First-principles data

cubic CaSn₇ (Fm-3m, #225) by r2SCAN => ωp 5.41 eV, square root of the mean-square Fermi velocity 8.43 ×10⁵ m/s, ρ·λ 15.2 ×10⁻¹⁶ Ω m²
tetragonal Zr₅CoRu₄ (P4/mmm, #123) by r2SCAN => K0 178 GPa
Li6Mg3Zn (P21/m) by r2SCAN => density of states at the Fermi energy 0.39 per eV per atom
tetragonal Fe₃Co₄Pt (P4/mmm, #123) by r2SCAN => Fe-3d N(EF) per eV per Fe atom 0.31, Co-3d N(EF) per eV per Co atom 0.50, Pt-5d N(EF) per eV per Pt atom 0.60
monoclinic La(OH)Br₂ (P2₁/m, #11) by r2SCAN+rVV10 shifted to the HSE06 gap => refractive index extrapolated to infinite wavelength 1.95, high-frequency dielectric constant 3.79, index of refraction at 589 nm 1.99, double refraction at long wavelengths 0.023, birefringence at a wavelength of 589 nm 0.022, Abbe number 34
monoclinic SrEu(OH)₂I₂ (Cm, #8) by HSE06 => calculated Eg (direct) 2.76 eV, calculated E_gap with SO coupling 2.44 eV
SrCaAg2F6 (P21/c) by r2SCAN => K0 61 GPa
monoclinic AuSb₃Se₃ (P2₁/m, #11) by r2SCAN+rVV10 => mean atomic volume 26 Å³/atom
orthorhombic KPdHfF₇ (Pnna, #52) by r2SCAN => 11 component of the elastic stiffness tensor in Voigt notation 137 GPa, 12 component of the elastic stiffness tensor in Voigt notation 5.7 GPa, 13 component of the elastic stiffness tensor in Voigt notation 45.2 GPa, 22 component of the elastic stiffness tensor in Voigt notation 98.2 GPa, 23 component of the elastic stiffness tensor in Voigt notation 6.9 GPa, 33 component of the elastic stiffness tensor in Voigt notation 68.9 GPa
monoclinic PtSeO₃ (P2₁/m, #11) by r2SCAN+rVV10 => G 18.1 GPa, E-modulus 46.3 GPa, ν 0.28, volumetric mass density 7.35 g/cc, bulk modulus of elasticity 23.4 GPa, universal elastic anisotropy (AU) 13
orthorhombic Sr₃ThS₇ (Imm2, #44) by r2SCAN+rVV10 => mean atomic volume 26 Å³/atom
Cs2LiPaSe4 (P2/m) by r2SCAN with spin–orbit coupling => spin splitting of the valence band 0.00 meV, α (VB spin splitting) 0.00 eV Å, CB spin splitting 0.00 meV, spin-splitting coefficient α for conduction electrons 0.00 eV Å
hexagonal NiZn₂Ga (P6₃/mmc, #194) by r2SCAN => bare Drude plasma energy 6.49 eV, smallest eigenvalue of the unscreened plasma frequency tensor 4.90 eV, energy of the lowest plasmon mode 14.30 eV, absorptance averaged over the solar spectrum in the opaque limit 39 %, VLT (10 nm film) 18 %, hyperbolic bandwidth 0.15 eV
orthorhombic ZrIrGa₂ (Cmcm, #63) by r2SCAN => G 64.9 GPa, E-modulus 172 GPa, ν 0.32, volumetric mass density 10.6 g/cc, bulk modulus of elasticity 159 GPa, universal elastic anisotropy (AU) 0.95
hexagonal Sc₄SbN₂S (P-6m2, #187) by r2SCAN => Sc–N nearest-neighbor distance 2.26 Å, Sc–S nearest-neighbor distance 2.61 Å, Sc–Sb nearest-neighbor distance 3.02 Å
orthorhombic Cs₃Cu₂Cl₅ (Pnma, #62) by r2SCAN+rVV10 => calculated Eg (direct) 2.90 eV